compound, symmetry, case, method, remark, result
hydroxylated α-cristobalite SiO2(101) with 4.9 single silanols per nm², -, "etch step (*O)2Si(OH)2 + H3PO4(g) → (*O)Si(OH)2(OPO(OH)2) + *OH (H3PO4 breaking the Si-O back bond; once the site has reacted with 1 H2O), 1.63 nm² cell", transition-state theory on ωB97M-V//r2SCAN+rVV10 with a CCSD(T) cluster correction, r2SCAN+rVV10 missed its lab check on barriers; a higher saddle may lie on the way; the saddle may be that of another motion, "base-10 logarithm of the forward rate per unoccupied site in s⁻¹, from the gas at 1 Torr, 600 °C -1.0; log10 k (k in s⁻¹) at 25 °C, starting from the adsorbed state -10.7; log10 k (k in s⁻¹) at 250 °C, starting from the adsorbed state -1.0; log10 k (k in s⁻¹) at 600 °C, starting from the adsorbed state 4.1"
"transfer of OH from adsorbed Mo(OH) to the Mo(110) surface, leaving a Mo adatom", -, -, optB88-vdW//rev-vdW-DF2, the same calculation in rev-vdW-DF2 missed its lab check, activation energy from the adsorbed reactant 0.27 eV
the reaction Ru(CH2CHCH2)2* → Ru(CH2CHCH2)(CH2CHCH)* + H* on Ru(0001), -, -, harmonic transition-state theory on RPBE//rev-vdW-DF2, "the barrier may be far too high, as the path may not begin at the reactant's lowest pose", "base-10 logarithm of the forward reaction rate constant in s⁻¹ at 200 °C 12.1; base-10 logarithm of the forward reaction rate constant in s⁻¹ at 300 °C 12.3; base-10 logarithm of the forward reaction rate constant in s⁻¹ at 400 °C 12.5; lg(k_rev/s⁻¹) at 300 °C, site-normalised, unit coverages 6.8"
CHCCHCCH on the Al/Co-terminated (110) surface of CoAl, -, -, r2SCAN+rVV10//rev-vdW-DF2, the same calculation in rev-vdW-DF2 missed its lab check; the slab's lower magnetic state isn't used, "E_f (vs. CH4(g), H2(g)) 5.67 eV"
a-InGaZnO (In:Ga:Zn = 2:2:1), -, "O atom (bonded to 4 In; 3.25 Å from the defect) at interstitial H (charge -1; as a hydroxyl; nearest metals Ga at 2.3 Å, In at 2.7 Å, Ga at 2.9 Å, In at 2.9 Å and Ga at 2.9 Å)", LAK on r2SCAN geometries, "such values missed their lab check; a learned potential made the glass; metals trap two of the electrons, and in HSE06 such forms are almost never as stable as charge +1", ¹⁷O quadrupole coupling constant (C_Q) 3.26 MHz
a-InGaZnO (In:Ga:Zn = 5:1:6), -, "O atom (bonded to 3 In; 2.50 Å from the defect) at an O vacancy (charge 0; the missing O was bonded to 2 In, 1 Ga and 1 Zn; nearest metals Ga at 1.6 Å, In at 1.8 Å, Zn at 2.3 Å, In at 2.7 Å and In at 3.5 Å)", HSE06 on r2SCAN geometries, such values missed their lab check; a learned potential made the glass, ¹⁷O quadrupole coupling constant (C_Q) 4.76 MHz
"electron-induced cleavage of a free (CF3CO)2O molecule into neutral CF3C(O)OCO, the CF3⁺ fragment ion and 2 outgoing electrons", -, parent molecule: trifluoroacetic anhydride, B2GP-PLYP-D3(BJ)//ωB97X-D3(BJ), this method's mean absolute error is over its lab check's limit, thermochemical threshold at 0 K 12.72 eV
an O vacancy near the interface of amorphous Al2O3 on β-Ga2O3(-201), -, "1.1 Å into the β-Ga2O3 from interface 1, total charge 0, reaction: the O vacancy + H2 → 2 H on its cations", HSE06 + transition-state theory with a kT/h prefactor, one path at one site in one model; not checked against measurements, "log10 of the ZPE-corrected forward rate constant in s⁻¹ at 125 °C 10.8; log10 of the ZPE-corrected forward rate constant in s⁻¹ at 400 °C 11.9; log10 of the backward rate constant in s⁻¹, including ZPE correction, at 125 °C -3.2; log10 of the backward rate constant in s⁻¹, including ZPE correction, at 400 °C 3.6"
N/Cu(100) with 11.8 N atoms nm⁻² adsorbed on the originally clean surface, -, "reaction NH3(g) → N(surface) + 3/2 H2(g), 1.01 nm² cell", r2SCAN+rVV10, this method missed its lab check; the slab may be too thin, average reaction energy from zero to this coverage 1.56 eV
an extra Mo atom in amorphous HfAl2O5, -, "charge +3, mean over cells' lowest sites", r²SCAN, this method missed its lab check; a learned potential made the glass, first-neighbour distance of the Mo atom 2.04 Å
oxygen-vacancy–hydrogen complex near the interface of an amorphous HfO2 film on amorphous InGa3Zn2O8, -, 1.4 Å into the amorphous InGa3Zn2O8 from interface 1, HSE, one site in one model; the passivant doesn't stay bonded at the defect, "M_tot (spin) for charge state +1 0.00 Bohr magnetons; d(H–O), shortest bond of the H atom, q = +1 0.969 Å; atomic charge of H in the intrinsic atomic orbital basis, charge state +1 0.36 e"
RhLaGe2, #63, "r2SCAN structure, axes c < a < b", GGA-PBEsol, -, areal ballistic conductance for transport normal to the (001) plane 0.648 ×10¹⁵ S/m²; areal ballistic conductance for transport normal to the (100) plane 0.570 ×10¹⁵ S/m²; areal ballistic conductance for transport normal to the (010) plane 0.266 ×10¹⁵ S/m²; areal ballistic conductance for transport normal to the (110) plane 0.558 ×10¹⁵ S/m²; areal ballistic conductance for transport normal to the (101) plane 0.606 ×10¹⁵ S/m²; areal ballistic conductance for transport normal to the (011) plane 0.634 ×10¹⁵ S/m²